DFT results

With r²SCAN, we obtain for LaTaO4 (Cmc21) (remark: doubtful: it includes the strain energy of another functional's geometry) a total-energy difference E − E_Pbca of -11.23 meV atom⁻¹. Calculations on rhombohedral scandium(III) oxide (R-3c) with SevenNet-0 (machine-learned potential) yield a total-energy difference E − E_Pbca of -19.84 meV atom⁻¹.